Computed values

compound & symmetry & functional & result \\
\hline
Sb4SeS2 & R-3m & r2SCAN+rVV10, with independent particles & film's extinction coefficient k at 193 nm 1.72; film's refractive index n at 193 nm 0.96 \\
pyrochlore Lu2Mn2O7 & - & r2SCAN+U with the gap of HSE06, with independent particles & film's extinction coefficient k at 193 nm 1.15; film's refractive index n at 193 nm 1.76 \\
CoRuF6 & R-3 & r2SCAN with the gap of HSE06, with independent particles & film's extinction coefficient k at 193 nm 0.82; film's refractive index n at 193 nm 1.75 \\
Li4HgBi3 & P4/mmm & r2SCAN+rVV10, with independent particles & film's extinction coefficient k at 193 nm 2.16; film's refractive index n at 193 nm 1.01 \\
Fe5Co & Cmmm & r2SCAN, with independent particles & film's extinction coefficient k at 193 nm 1.63; film's refractive index n at 193 nm 0.83; thickness for an optical density of 3 at 193 nm 70 nm \\
NiAs-type TiSb & P63/mmc & r2SCAN+rVV10, with independent particles & film's extinction coefficient k at 193 nm 2.24; film's refractive index n at 193 nm 1.30 \\
Ba2NiZn & Amm2 & r2SCAN+rVV10, with independent particles & film's extinction coefficient k at 193 nm 1.18; film's refractive index n at 193 nm 0.90; thickness for an optical density of 3 at 193 nm 95 nm \\
monoclinic Y2MoO6 & - & r2SCAN+U with the gap of HSE06, with independent particles & film's extinction coefficient k at 193 nm 0.67; film's refractive index n at 193 nm 2.26 \\
PdAg7 & Fm-3m & r2SCAN, with independent particles & film's extinction coefficient k at 193 nm 1.25; film's refractive index n at 193 nm 1.13; thickness for an optical density of 3 at 193 nm 89 nm \\
ScNi & Pm-3m & r2SCAN, with independent particles & film's extinction coefficient k at 193 nm 1.88; film's refractive index n at 193 nm 0.85 \\
Ruddlesden–Popper Sr3V2O7 & I4/mmm & r2SCAN+U with the gap of HSE06, with independent particles & film's extinction coefficient k at 193 nm 1.12; film's refractive index n at 193 nm 2.09 \\
GdIrGe & Pnma & r2SCAN, with independent particles & film's extinction coefficient k at 193 nm 2.01; film's refractive index n at 193 nm 1.95; thickness for an optical density of 3 at 193 nm 53 nm \\
Y4ZnGa3 & Imm2 & r2SCAN, with independent particles & film's extinction coefficient k at 193 nm 2.34; film's refractive index n at 193 nm 1.50; thickness for an optical density of 3 at 193 nm 46 nm \\
BiNiTe & P213 & r2SCAN+rVV10, with independent particles & film's extinction coefficient k at 193 nm 1.96; film's refractive index n at 193 nm 1.25 \\
MnZn2Ga & P4/mmm & r2SCAN, with independent particles & film's extinction coefficient k at 193 nm 2.59; film's refractive index n at 193 nm 0.88 \\
Fe11Co5 & P4/mmm & r2SCAN, with independent particles & film's extinction coefficient k at 193 nm 1.58; film's refractive index n at 193 nm 0.87; thickness for an optical density of 3 at 193 nm 72 nm \\
MgIrIn2 & Cmcm & r2SCAN, with independent particles & film's extinction coefficient k at 193 nm 2.02; film's refractive index n at 193 nm 1.19 \\
SrLa2O4 & Pnma & r2SCAN with the gap of HSE06, with independent particles & film's extinction coefficient k at 193 nm 0.45; film's refractive index n at 193 nm 2.61 \\
Fe3Se8 & R-3 & r2SCAN, with independent particles & film's extinction coefficient k at 193 nm 1.40; film's refractive index n at 193 nm 1.96 \\
InZr3N2 & P63/mmc & r2SCAN, with independent particles & film's extinction coefficient k at 193 nm 1.88; film's refractive index n at 193 nm 2.01 \\
Ba2HfTiO6 & P4/mmm & r2SCAN with the gap of HSE06, with independent particles & film's extinction coefficient k at 193 nm 0.58; film's refractive index n at 193 nm 2.03 \\
Ba4Sn2Bi5 & I4/mmm & r2SCAN+rVV10, with independent particles & film's extinction coefficient k at 193 nm 1.72; film's refractive index n at 193 nm 0.88; thickness for an optical density of 3 at 193 nm 66 nm \\
Ba5Cr5O14 & P-3m1 & r2SCAN+U with the gap of HSE06, with independent particles & film's extinction coefficient k at 193 nm 0.78; film's refractive index n at 193 nm 2.55 \\
Ag6InF12 & R-3 & r2SCAN with the gap of HSE06, with independent particles & film's extinction coefficient k at 193 nm 0.27; film's refractive index n at 193 nm 1.63 \\